When substitutional arsenic on the sulfur site in orthorhombic SnS [Pnma] (1-in-16 replacement) is calculated with r2SCAN, the lattice constant a is 11.40 Å, the lattice constant b is 3.930 Å, the lattice constant c is 4.549 Å, the mean distance from the doped site to its 3 nearest neighbours is 2.717 Å and the change in volume per atom is -0.762 %. We ran r2SCAN+D3(BJ) on S substituting for Te (next to 3 In) in In3GaTeSe3 [Cm] (1 in 6) and found that its lattice constant a is 6.949 Å, its lattice constant b is 4.012 Å, its lattice constant c is 33.88 Å, its mean distance from the doped site to its 3 nearest neighbours is 2.511 Å and its change in volume per atom is -1.110 %. We ran r2SCAN on 1T-PdTe₂ and found that its lattice constant a is 4.070 Å and its lattice constant c is 5.221 Å. When it is measured, a = 4.037, c = 5.132 Å (merenskyite). We ran r2SCAN on substitutional gallium on the aluminum site (site 3 of 6) in ordered AlAs₀.₇₅Sb₀.₂₅ [Cm] (1-in-24 replacement) and found that its lattice constant a is 13.47 Å, its lattice constant b is 8.185 Å, its lattice constant c is 9.775 Å, its mean distance from the doped site to its 4 nearest neighbours is 2.512 Å and its change in volume per atom is 0.000 %.